Simulation summary

- HfLu11Sb3SiO28 (space group C2/m, no. 12): HSEsol average volume per atom 12 Å^3/atom
- Pd23Fe30 (space group R-3, no. 148): DFT (r2SCAN) maximum local magnetic moment 3.27 μ_B, μ0M 1.56 T, absolute spin polarisation at the Fermi level 63 %, energetic preference for ferromagnetism over the lowest-lying alternative ordering 38 meV per magnetic atom